Simulation summary

| formula | space group | system | method | remark | net magnetization [μB per atom] |
|---|---|---|---|---|---|
| PtCuO4 | I41md | - | r²SCAN | - | 0.30 |
| MnRuRhGe | F-43m | (001) plane strained biaxially by -3%, remaining dimensions unchanged | LDA | - | 1.00 |
| TiCoCu | I4mm | - | PBEsol | - | 0.11 |
| Hf2SnV2Se10 | P-3m1 | - | HSE06 | - | 0.13 |
| H4MnAs3NS6 | R3 | +1.5% biaxial strain in the (0001) plane | HSE06 | - | 0.33 |
| Sc3FeSe6 | R-3 | - | PBEsol | - | 0.30 |
| EuPtAl2 | Cmcm | - | HSEsol | - | 1.81 |
| MnSn2O2Cl2 | C2/m | spins parallel | MS1 | - | 0.71 |
| TiFeO3 | R3c | - | optB88-vdW | - | 0.80 |
| EuMg5 | Cmmm | - | HSE06 | not the ground state | 1.21 |
| Co6PdPt3Ni4 | P1 | - | PBEsol | - | 1.04 |
| Fe2Pt | Fd-3m | parallel magnetic moments | r²SCAN | - | 2.01 |
| Mo2Re2S3Te5 | P3m1 | - | r2SCAN+rVV10 | - | 0.08 |
| UPtSn | P-62m | - | r²SCAN | - | 1.02 |
| MnAlBSnO6 | R3 | at the lattice parameters of HgAlBSnO6 | PBEsol | - | 0.50 |
| Pt4Ni3Sn | I4/mmm | spins alternating (110) planes | PBEsol | - | 0.00 |